Task: estimate the DFT (PBEsol) result for Li2SnGeS4 [I-42m].
Answer: formation enthalpy -0.80 eV per atom

Q: What does r²SCAN+D3(BJ)-ATM+SOC give for GaAl2B2As5 [#160] (in the InAl2B2As5 lattice)?
A: The theoretical E_gap is 0.36 eV.

Task: estimate the HSE06 hybrid DFT result for HfZrMoIr [#216].
Answer: theoretical E_gap 0.00 eV

Task: estimate the r2SCAN meta-GGA result for Ga3AlAs2Sb2 [R3m].
Answer: elastic stiffness coefficient c44 33.90 GPa, VRH Poisson's ratio 0.245, empirically estimated Vickers hardness 5.604 GPa, longitudinal wave speed cL in a polycrystal 4.671 km s⁻¹, polycrystalline shear wave velocity 2.714 km s⁻¹ and Debye temperature ΘD from the average sound velocity 302.9 K

Task: estimate the DFT (PBEsol) result for Ba3SrAu2O4I2 [Cm].
Answer: formation enthalpy -1.97 eV per atom

Task: estimate the PET-OMat-S (machine-learned potential) result for Pb3SnO6 [#148].
Answer: mean atomic volume 15.0 Å³ per atom

Q: What does DFT-LDA give for AuSbSn [#216] (remark: without LO-TO splitting)?
A: The highest-frequency Γ mode without LO–TO splitting is 103 cm^-1.

Q: What does r2SCAN meta-GGA give for Rb2BiSbO4 [#5]?
A: The lowest optical-branch frequency at the BZ center (negative for an imaginary mode) is 56.71 cm^-1, the average high-frequency dielectric constant is 3.577 and the isotropically averaged refractive index n(λ → ∞) is 1.891.